Computed values

Formula & Symmetry & Case & Method & Remark & Result \\
\hline
BaCu2As2 & P4/nmm & - & HSE06 & - & electronic density of states near the Fermi level (within about 0.2 eV) 0.312 states/eV per atom \\
MgZrAu$_2$ & P6$_3$/mmc & - & PBEsol+SOC & - & electronic density of states near the Fermi level (within about 0.2 eV) 0.460 states/eV per atom \\
Y$_2$PdZnAl$_4$ & Amm2 & - & PBEsol & - & electronic density of states near the Fermi level (within about 0.2 eV) 0.350 states/eV per atom; arithmetic mean of the Voigt and Reuss shear moduli 58.29 GPa; polycrystalline Young's modulus (Hill) 145.1 GPa; VRH Poisson's ratio 0.245; v$_L$ (polycrystal) 5.786 km s⁻¹; transverse acoustic velocity v$_T$ in polycrystalline form 3.364 km s⁻¹ \\
CoMoN$_2$ & P6$_3$/mmc & at the lattice parameters of CdMoN$_2$ & optB88-vdW+SOC & - & electronic density of states near the Fermi level (within about 0.2 eV) 0.639 states/eV per atom; highest spin magnetic moment among all atomic sites 2.360 μ_B; largest magnitude of the atomic orbital moment μ$_L$ 0.147 μ_B \\
PdNiSn$_4$ & P4/mmm & - & PBEsol & - & electronic density of states near the Fermi level (within about 0.2 eV) 0.427 states/eV per atom; arithmetic mean of the Voigt and Reuss shear moduli 25.57 GPa; polycrystalline Young's modulus (Hill) 70.26 GPa; C$_{11}$ 123.8 GPa; C$_{12}$ 78.41 GPa; C$_{13}$ 76.07 GPa \\
MgZrAuAg & F$\bar{4}$3m & - & HSE06 & - & electronic density of states near the Fermi level (within about 0.2 eV) 0.362 states/eV per atom; Fermi-surface average of v$_F$ 5.813 10⁵ m/s; arithmetic mean of the Voigt and Reuss shear moduli 40.50 GPa; polycrystalline Young's modulus (Hill) 108.3 GPa; C$_{11}$ 140.8 GPa; C$_{12}$ 95.66 GPa \\
Ti3Pt & Pm-3n & -2% biaxial strain in the (111) plane & MS-B86bl & - & electronic density of states near the Fermi level (within about 0.2 eV) 1.149 states/eV per atom; strain energy E$_s$ 10.72 meV/atom; average in-plane stress (tensile positive) -5.208 GPa \\
ordered Sn$_{0.6}$Si$_{0.4}$ & Imm2 & +0.5% uniaxial deformation along [010] & PBEsol & - & electronic density of states near the Fermi level (within about 0.2 eV) 0.075 states/eV per atom; strain energy E$_s$ 0.162 meV/atom; stress along the uniaxial loading direction (positive for tension) 0.407 GPa \\
Ti$_4$MoWC$_4$ & Pm & - & optB86b-vdW & - & electronic density of states near the Fermi level (within about 0.2 eV) 0.376 states/eV per atom \\
Ni$_3$SnN & Pm$\bar{3}$m & +1.5% equibiaxial strain in (111) & HSE06 & - & electronic density of states near the Fermi level (within about 0.2 eV) 0.407 states/eV per atom; strain energy E$_s$ 2.291 meV/atom; average in-plane stress (tensile positive) 2.424 GPa \\
HfW$_2$N & Cmmm & - & HSE06 & - & electronic density of states near the Fermi level (within about 0.2 eV) 0.507 states/eV per atom; Fermi-surface average of v$_F$ 4.206 10⁵ m/s \\
LaRhGe3 & I4mm & - & r2SCAN+rVV10 & - & electronic density of states near the Fermi level (within about 0.2 eV) 0.297 states/eV per atom \\
RbSrMg$_4$ & F$\bar{4}$3m & at the lattice parameters of BaSrMg$_4$ & WC & doubtful & electronic density of states near the Fermi level (within about 0.2 eV) 0.792 states/eV per atom \\
WSeTe & C2/m & -3% equibiaxial strain in (100) & SCAN & - & electronic density of states near the Fermi level (within about 0.2 eV) 0.260 states/eV per atom \\
TaRuSi & Cmcm & - & r2SCAN+rVV10 & - & electronic density of states near the Fermi level (within about 0.2 eV) 0.559 states/eV per atom \\
ScHfRuNi & F-43m & - & WC & - & electronic density of states near the Fermi level (within about 0.2 eV) 0.679 states/eV per atom; Fermi-surface average of v$_F$ 4.454 10⁵ m/s \\